Calculations on LaCo3Ga2 in P6/mmm with r²SCAN yield a net spin moment of 0.00 μB/atom.

With r²SCAN, we obtain for Li2CdGe in P63/mmc a net spin moment of 0.00 μB/atom.

Calculations on BeFe2(SO4)F4 in Amm2 with r²SCAN+U yield a net spin moment of 0.00 μB/atom.

With r²SCAN+rVV10, we obtain for Cs2ZrSe3 in Cmcm a net spin moment of 0.00 μB/atom.

With r²SCAN+U, we obtain for Ba2MnTcO6 in R-3m a net spin moment of 0.00 μB/atom.

With r²SCAN, we obtain for K4PbO4 in I-42m a net spin moment of 0.00 μB/atom.

Calculations on Li9Np2N8 in I4/mmm with r²SCAN yield a net spin moment of 0.00 μB/atom.

Calculations on Ti4TaTc4 in I4mm with LDA yield a net spin moment of 0.00 μB/atom.

With r²SCAN, we obtain for BaTaWO6 in F-43m a net spin moment of 0.00 μB/atom.

Calculations on Li2Zn(CO3)2 in R-3 with r²SCAN+rVV10 yield a net spin moment of 0.00 μB/atom.

With r²SCAN+rVV10, we obtain for Cs2TlBi3 in P63/mmc a net spin moment of 0.00 μB/atom.

With r²SCAN+rVV10, we obtain for HAsO3 in Cc a net spin moment of 0.00 μB/atom.

With r²SCAN, we obtain for ZrIrH6Te in C2/m a net spin moment of 0.00 μB/atom.

With HSE, we obtain for BeSiP2 in I-42d a net spin moment of 0.00 μB/atom.

With r²SCAN, we obtain for Sr2LuNbO6 in P21/c a net spin moment of 0.00 μB/atom.

With r²SCAN, we obtain for Mg2ScTaO6 in R3 a net spin moment of 0.00 μB/atom.